- Nb-Fe-Co-Ir compound NbFeCoIr (Pmmm), 193Ir nuclear gamma resonance (NGR) spectrum: r²SCAN isomer shift against Ir metal (Ir) 1.38 mm/s
- Ba-Ir-Zn compound BaIr3Zn2 (P6/mmm), 193Ir nuclear gamma resonance (NGR) spectrum: r²SCAN isomer shift against Ir metal (Ir) 0.37 mm/s
- γ-Zn11Ir2, 193Ir nuclear gamma resonance (NGR) spectrum: r²SCAN isomer shift against Ir metal (Ir) -0.73 mm/s
- Sr-Ir-Zn-Ga compound SrIrZnGa2 (P4/mmm), 193Ir nuclear gamma resonance (NGR) spectrum: r²SCAN isomer shift against Ir metal (Ir) 0.44 mm/s
- Y-Rh-Ir compound YRhIr (Imma), 193Ir nuclear gamma resonance (NGR) spectrum: r²SCAN isomer shift against Ir metal (Ir) 1.29 mm/s
- Rh-Ir-Pt compound Rh2IrPt6 (P-1), 193Ir nuclear gamma resonance (NGR) spectrum: r²SCAN isomer shift against Ir metal (Ir) -0.47 mm/s
- Y-Rh-Ir-Cu compound Y4Rh2IrCu (P4/mmm), 193Ir nuclear gamma resonance (NGR) spectrum: r²SCAN isomer shift against Ir metal (Ir) 1.85 mm/s
- niobium iridium antimonide (Nb6IrSb) (Pm-3), 193Ir nuclear gamma resonance (NGR) spectrum: r²SCAN isomer shift against Ir metal (Ir) 1.46 mm/s, quadrupole splitting (Ir) 0.00 mm/s
- Fe-Ni-Ir compound Fe5Ni2Ir (I4/mmm), 193Ir nuclear gamma resonance (NGR) spectrum: r²SCAN isomer shift against Ir metal (Ir) 1.09 mm/s
- IrLa6Se3S2 (C2/m), 193Ir nuclear gamma resonance (NGR) spectrum: r2SCAN+rVV10 isomer shift against Ir metal (Ir) 3.69 mm/s
- lithium iridium palladium nitride (Li2IrPdN) (P4/mmm), 193Ir nuclear gamma resonance (NGR) spectrum: r²SCAN isomer shift against Ir metal (Ir) 0.91 mm/s
- strontium aluminum iridium oxide (Sr4AlIrO8) (P21/c), 193Ir nuclear gamma resonance (NGR) spectrum: r²SCAN isomer shift against Ir metal (Ir) -0.14 mm/s
- calcium cobalt iridium boride (CaCoIrB2) (I-4m2), 193Ir nuclear gamma resonance (NGR) spectrum: r²SCAN isomer shift against Ir metal (Ir) 1.28 mm/s
- Zr-Ir-Sn compound ZrIrSn (F-43m), 193Ir nuclear gamma resonance (NGR) spectrum: r²SCAN isomer shift against Ir metal (Ir) 1.02 mm/s, quadrupole splitting (Ir) 0.00 mm/s
- cesium copper iridium oxide (Cs2Cu2IrO6) (R-3m), 193Ir nuclear gamma resonance (NGR) spectrum: r²SCAN isomer shift against Ir metal (Ir) 0.93 mm/s
- Sr2IrPd3As4 (P-4m2), 193Ir Mössbauer spectrum: r²SCAN isomer shift against Ir metal (Ir) -0.73 mm/s
- YIrF7 (P21/c), 193Ir Mössbauer spectrum: r²SCAN isomer shift against Ir metal (Ir) -1.82 mm/s
- strontium iridium boride (SrIr3B2) (P6/mmm), 193Ir nuclear gamma resonance (NGR) spectrum: r²SCAN isomer shift against Ir metal (Ir) -0.18 mm/s
- Y-Ir-In compound YIr2In7 (I4/mmm), 193Ir nuclear gamma resonance (NGR) spectrum: r²SCAN isomer shift against Ir metal (Ir) -0.19 mm/s
- silver rhodium iridium oxide (AgRhIrO6) (P-31c), 193Ir nuclear gamma resonance (NGR) spectrum: r²SCAN isomer shift against Ir metal (Ir) 0.61 mm/s
- Mg-Hf-Co-Ir compound MgHfCoIr (F-43m), 193Ir nuclear gamma resonance (NGR) spectrum: r²SCAN isomer shift against Ir metal (Ir) 1.51 mm/s
- palladium iridium selenide (Pd5IrSe12) (C2/m), 193Ir nuclear gamma resonance (NGR) spectrum: r2SCAN+rVV10 isomer shift against Ir metal (Ir) -0.59 mm/s
- niobium iridium telluride (NbIr2Te6) (C2/m), 193Ir nuclear gamma resonance (NGR) spectrum: r2SCAN+rVV10 isomer shift against Ir metal (Ir) -0.58 mm/s
- Sr-Ir compound Sr5Ir (Pmma), 193Ir nuclear gamma resonance (NGR) spectrum: r²SCAN isomer shift against Ir metal (Ir) 1.95 mm/s